Computed values

HSE06 hybrid DFT run on 3R-YCuO₂ finished: second-order elastic constant C33 = 284.8 GPa, second-order elastic constant C44 = 16.28 GPa, Poisson's ratio (Hill) = 0.359
DFT (PBEsol) run on ZnY₂GeN₄ in I4̄2m, tetragonal finished: second-order elastic constant C33 = 155.5 GPa, second-order elastic constant C44 = 25.22 GPa, Poisson's ratio (Hill) = 0.395, polycrystalline longitudinal sound velocity = 5.606 km s⁻¹, isotropic aggregate V_S = 2.336 km s⁻¹, θ_D^el = 322.4 K